DFT results

r2SCAN gives Cu2F8LaTl (I422, #97) an electron DOS mass mde of 7.2 m_e, a Nc at room temperature of 4.9e+20 cm^-3, an energy separation to the next conduction band of the same spin of 0.00 eV, an energy of the opposite-spin conduction band minimum above the CBM of 3.04 eV, an effective hole mass of 7.3 m_e and an effective hole mass for density of states calculations of 12 m_e.
HSE06 gives Bi3O10P2 (P-1, #2) a maximum absolute local magnetic moment on O (atomic-sphere integration) of 0.12 μ_B.
r2SCAN+U predicts that BaFeSn2F8 (P-1) has a principal EFG component Vzz at the Sn site of -20.6 ×10²¹ V/m² and a Sn-site field-gradient asymmetry parameter of 0.23.
r2SCAN+rVV10 gives Br6GeNa2Sn (R3, #146) a principal EFG component Vzz at the Sn site of -7.07 ×10²¹ V/m², a Sn-site field-gradient asymmetry parameter of 0.00, a principal EFG component Vzz at the Ge site of -3.84 ×10²¹ V/m², a Ge-site field-gradient asymmetry parameter of 0.00, a magnitude of the Ge quadrupole coupling constant of 18.2 MHz and a frequency of the uppermost Ge NQR line of 3.03 MHz.
HSE06 gives Co2MnNa3O6 (C2/m, #12) a calculated minimum direct energy gap of 2.82 eV.
r2SCAN gives GaPdSc (P6_3/mmc, #194) a worst-axis ρ0λ of 15.9 ×10⁻¹⁶ Ω m².
r2SCAN predicts that Ta2VIr (P42/mmc) has an avg. Bader charge (Ta) of 0.78 e, an avg. Bader charge (V) of 0.80 e and an avg. Bader charge (Ir) of -2.36 e.
r2SCAN predicts that Ce3In2Pt3Sn (Amm2, #38) has a magnetic moment per atom of 0.00 μB per atom.
r2SCAN gives Y4RuZn3 (Pmmm) an Y 4d projected DOS at the Fermi level (states/eV per Y atom) of 0.92, a Ru 4d projected DOS at the Fermi level (states/eV per Ru atom) of 0.38 and a Zn 3d projected DOS at the Fermi level (states/eV per Zn atom) of 0.018.
r2SCAN+rVV10 gives AgKPuS2Se (P2_1/m, #11) a m(Ag) of -0.04 μ_B, a m(Pu) of 4.16 μ_B and a m(Se) of -0.11 μ_B.
r2SCAN gives LaPd2SnSb (P4/nmm) a CIE L* of 76, a CIELAB red-green coordinate a* of -2, a b* coordinate in CIELAB colour space of 13 and a CIELAB chroma C* of 13.
r2SCAN gives AlGa2MgPd4 (R-3m, #166) an abs. cross section per particle volume (small sphere in water, 400–700 nm) of 36 μm²/μm³ and an abs. cross section per particle volume (small sphere in water, 700–1350 nm) of 1.2 μm²/μm³.
r2SCAN+U gives Na6FeCl8 (Fm-3m) a magnetic moment per atom of 0.00 μB per atom.
r2SCAN+U+rVV10 gives Cl8FeHg2K (P-1, #2) a magnetic moment per atom of 0.00 μB per atom.
r2SCAN gives AgPt2Zr2 (P4/mbm, #127) an average imaginary part of the interband relative permittivity (800–2500 nm) of 33.
r2SCAN shifted to the HSE06 gap predicts that AsRhS (Pmn2_1, #31) has a refractive index n along [100] at λ = 589 nm of 5.07, a RI at 589 nm (along b) of 5.26 and an index of refraction along c at a wavelength of 589 nm of 4.80.